{"formula": "α-cristobalite SiO2(101) with 4.9 single Si-OH groups per nm²", "case": "etch step (*NH)(*O)2SiF + HCl(g) → (*O)2SiClF···*NH2 (HCl adding across the Si-N back bond; NH in place of one of the site's O neighbours), 1.63 nm² cell", "xc": "RPBE//r2SCAN+rVV10", "remark": "r2SCAN+rVV10 missed its lab check on barriers", "activation barrier relative to the adsorbed state [eV]": 0.76, "apparent activation barrier relative to the separated reactants [eV]": 0.72, "reverse barrier [eV]": 0.09}
{"formula": "Si(100) (2×1) reconstructed surface with every dimer atom capped by one H", "case": "reaction Si-H* + Mo(C6H6)2 → Si-Mo(C6H6)(C6H6·H)*, 1.18 nm² cell", "xc": "HSE06-D3(BJ)//r2SCAN+rVV10", "remark": "r2SCAN+rVV10 missed its lab check on barriers; a lower path may exist", "activation energy from the adsorbed state [eV]": 2.17}